Computed values

Q: What does DFT (r2SCAN) give for Pd8InGa2 (space group Immm)?
A: The mean Bader charge (Pd) is -0.27 e, the mean Bader charge (In) is 0.84 e and the mean Bader charge (Ga) is 0.66 e.

Q: What does GW (G0W0@r²SCAN) give for AgCdAlTe3 (space group #8)?
A: The computed least direct gap is 1.56 eV, the quasiparticle weight at valence top is 0.77, the quasiparticle weight at conduction bottom is 0.79, the computed band gap with spin-orbit coupling is 1.46 eV and the computed least direct gap with spin-orbit coupling is 1.46 eV.

Task: estimate the DFT (r2SCAN) result for Mg2IrSi (space group #194).
Answer: interband ε2 (0.5 eV) 1.4, interband ε2 (0.75 eV) 0.43, interband ε2 (1 eV) 6.2, interband ε2 (1.25 eV) 15, interband ε2 (1.5 eV) 16 and interband ε2 (2 eV) 13

Q: What does GW (G0W0@r²SCAN) give for PrAlO3 (space group R-3c) (remark: 4f levels left out)?
A: The computed least direct gap is 6.45 eV, the quasiparticle weight at valence top is 0.79 and the quasiparticle weight at conduction bottom is 0.85.

Q: What does DFT (r2SCAN) give for Y3RhIr2ZnSn2 (space group #38)?
A: The absorption of a small sphere in water (400 to 700 nm) is 15 μm²/μm³ and the absorption of a small sphere in water (700 to 1350 nm) is 6.2 μm²/μm³.

Task: estimate the DFT (r2SCAN) result for Ca2RuSn3 (space group P63/mmc).
Answer: reflectance (450 nm) 55 %, reflectance (550 nm) 59 %, reflectance (633 nm) 58 % and reflectance (650 nm) 59 %

Task: estimate the r²SCAN shifted to the HSE06 gap result for CaAg2V4O12 (space group #125).
Answer: refractive index at 589 nm (across c) 2.27 and refractive index at 589 nm (along c) 2.41

Task: estimate the DFT (r2SCAN) result for CaAg2Ga (space group #62).
Answer: reflectance (450 nm) 64 %, reflectance (550 nm) 62 %, reflectance (633 nm) 61 % and reflectance (650 nm) 61 %

Q: What does DFT (r2SCAN) give for BaRh2Sn3 (space group #63)?
A: The field gradient Vzz (Ba) is 6.75 ×10²¹ V/m², the field gradient's asymmetry (Ba) is 0.90, the quadrupole coupling size (Ba) is 38.5 MHz, the highest NQR line (Ba) is 21.7 MHz, the field gradient Vzz (Rh) is -3.59 ×10²¹ V/m² and the field gradient's asymmetry (Rh) is 0.44.

Task: estimate the DFT (r2SCAN) result for BaVN3 (space group #63).
Answer: plasma frequency 0.99 eV, rms Fermi velocity 2.20 ×10⁵ m/s, resistivity times mean free path 127 ×10⁻¹⁶ Ω m², lowest plasma frequency 0.55 eV, highest plasma frequency 1.30 eV and resistivity times mean free path along best axis 68.2 ×10⁻¹⁶ Ω m²

Q: What does DFT (r2SCAN) give for LaIrSb (space group #62)?
A: The electrons per atom (filled shells, La 5d) is 2.2, the band centre from the Fermi level (filled shells, La 5d) is -2.60 eV, the electrons per atom (filled shells, La 4f) is 0.2, the band centre from the Fermi level (filled shells, La 4f) is -1.79 eV, the electrons per atom (filled shells, Ir 5d) is 8.1 and the band centre from the Fermi level (filled shells, Ir 5d) is -2.39 eV.

Q: What does r²SCAN shifted to the HSE06 gap give for K3IrF7 (space group Cm)?
A: The computed onset above band gap is 0.03 eV, the onset of direct absorption at 10 per μm is 3.77 eV, the direct absorption at 589 nm is 0.00 per μm and the efficiency of an ideal solar cell 0.5 μm thick by direct absorption is 3.9 %.